Calculations on gaseous Ru(allyl)(cod) (name: (allyl)(1,5-cyclooctadiene)ruthenium) with binary-encounter-Bethe (BEB) theory on G0W0 levels//ωB97X-D3(BJ) (remark: not checked against measurements) yield a total electron-impact ionization cross section at 8 eV of 0.277 Å², a total electron-impact ionization cross section at 10 eV of 1.98 Å², a total electron-impact ionization cross section at 12 eV of 4.22 Å², a total electron-impact ionization cross section at 15 eV of 8.88 Å², a total electron-impact ionization cross section at 20 eV of 17.2 Å² and a total electron-impact ionization cross section at 30 eV of 28.8 Å².

With r2SCAN+rVV10, we obtain for the ligand transfer F* + In(CH3)3 → CH3* + InF(CH3)2, which hands CH3 to a top Sc atom (originally bonded to 5 F) on 5-fold site on the ScF3(100) surface (A = 1.62 nm² per surface cell) (remark: this method missed its lab check on barriers; no saddle was found; the product has a lower form) an activation barrier (from the adsorbed state) of 3.57 eV.

With r2SCAN+rVV10, we obtain for an isolated Mn adatom on the bare InP(110) surface (unreacted with the surface) (remark: this method missed its lab check; the intact adatom is only metastable) a binding energy against the free atom (positive if bound) of 2.50 eV.

Calculations on an ordered monolayer of the thiol C6HF5S (R-SH → RS* + ½ H2, R = pentafluorophenyl) on bare Mo(110) substrate with r2SCAN+rVV10 on rev-vdW-DF2 geometries (remark: not checked against measurements; a small difference, which magnifies errors) yield a reaction energy per added molecule (on going from 3.58 to 4.09 per nm², negative if favourable) of -3.0 eV.

Calculations on the reaction Si-O + H2S → Si-SH + H-O of one molecule with one Si-O bond in amorphous HfSiO4 (at one 1.62 Å bond picked as typical, with the attacked Si bonded to 4 O, and the leaving O to 2 Si at an angle of 138° to the bond) with PBE0-D3(BJ) on r2SCAN+rVV10 geometries (remark: the same calculation in r2SCAN+rVV10 missed its lab check on reaction energies; a learned potential made the glass; other bonds change too; the search is unsure in glasses with a metal) yield a reaction energy (from the free gas and the empty glass, negative if favourable) of 0.90 eV.

Calculations on a Mo(PF3)5 surface species on tetragonal MoSi2(110) with Mo and Si in the outermost layer with rev-vdW-DF2 (remark: this method missed its lab check) yield a formation energy (against Mo(s), HF(g), PH3(g) and H2(g)) of -10.41 eV.

Calculations on a pair made of a substitutional C impurity at the N site and a substitutional C impurity at the N site (CN–CN) in h-boron nitride in P6_3/mmc, No. 194 (at the measured lattice, charge +1, spin 1/2, about C2v symmetry, nucleus: B with 2 N at 1.42 to 1.44 Å and 1 C at 1.54 Å, 1.54 Å from the atom with the most spin, mean of 2 alike) with r2SCAN on HSE06 geometries yield a quadrupole coupling eQVzz/h of ¹¹B of 4.17 MHz and a net spin on the atom (in its Voronoi cell) of 0.005 electrons.

Calculations on the aqueous cleavage of the Si-N bond of Si(NHSiH3)(NH2)2-NH2 (a cluster model of silicon nitride) by F⁻ with NH4⁺ (3 further explicit waters, etchant at 1 mol/L, its parts already together, associative path) with r2SCAN-D4/SMD//B3LYP-D4 (remark: this method missed its lab check; ωB97M-V's Si-N barriers are far below those from measured etch rates) yield a Gibbs energy barrier at 25 °C (largest rise from the reactants or any minimum reached first) of 36.3 kJ/mol and a log10 of the Eyring rate per bond in s⁻¹ (25 °C, 1 mol/L of preassociated etchant) of 6.4.

With r2SCAN ΔSCF on r2SCAN+rVV10 geometries, we obtain for a Br atom (in BrGa; bonded to Ga) of reacted GaBr3 (split into BrGa (on Cu) and 2 × Br (on Cu)) on adsorbate-free Cu(111) (θ = 1.14 nm⁻²) (remark: its lab check passed, but had no case like this; other products may be lower; a charge-transfer final state, so the main line may lie higher) a core-level Br 3d5/2 binding energy (from the Fermi level, calibrated to one measured line) of 68.88 eV.

With a collision-limit estimate on r2SCAN-D4//PBE0-D3(BJ), we obtain for the gas-phase reaction Ag(iPr-amd) → Ag + iPr-amd (iPr-amd: N,N'-diisopropylacetamidinato) (remark: not checked against measurements) a log10 of an upper bound on the high-pressure rate constant in s⁻¹ (300 °C) of 0.1 and a log10 of an upper bound on the high-pressure rate constant in s⁻¹ (400 °C) of 2.7.

Calculations on Si on C's site next to vanadium (V, which isn't a vacancy) on Si's site in 4H-SiC in P63mc (4H polytype, charge +3, Cs symmetry, local vibrational mode: the 2nd highest of 4, mostly of atoms other than the defect's Si, in a phonon gap) with PBEsol at r2SCAN's lattice (remark: its lab check passed, but had no case like this) yield a harmonic wavenumber of 681 cm-1.

With r2SCAN + a Boltzmann size-effect model, we obtain for LaCu2Si2 in I4/mmm, No. 139 (monocrystalline with (001) top facet, current flow in the plane of that facet and normal to [100], zero surface specularity) (remark: not checked against measurements; its bulk resistivity comes from a calculation that missed its lab check) a thin-film resistivity at 295 K (5 nm thick) of 23.1 μΩ cm, a thin-film resistivity at 295 K (10 nm thick) of 18.6 μΩ cm and a thin-film resistivity at 295 K (20 nm thick) of 16.0 μΩ cm.